Task: estimate the r²SCAN result for MgZnSnGeN4 (space group Pc).
Answer: magnetic moment 0.00 μB per atom

Task: estimate the r²SCAN+rVV10 result for monoclinic ordered CuGaTe1.5Se0.5 (space group No. 5).
Answer: shear modulus 29 GPa and Young's modulus 75 GPa

Q: What does r²SCAN+rVV10 give for LiAgMgSnO4 (space group P21/c)?
A: The density is 5.85 g/cm³ and the cohesive energy is 4.64 eV/atom.

Task: estimate the r²SCAN+D4 result for a (001) slab of monoclinic ZrBi3 (space group No. 11).
Answer: work function 4.08 eV

Task: estimate the r²SCAN+rVV10 result for monoclinic InHf2S4 (space group No. 10).
Answer: bulk modulus 39 GPa

Task: estimate the r²SCAN result for orthorhombic ReRh (space group No. 51).
Answer: volume 14.0 Å³ per atom

Task: estimate the r²SCAN result for the (131) surface of ZrPt (space group Cmcm).
Answer: work function 3.77 eV

In the lab, InBO3 (calcite type, R-3c) shows a band gap of 5.3 eV (powder).
Q: What does r²SCAN give for monoclinic InBO3 (space group No. 15)?
A: The calculated band gap is 3.36 eV.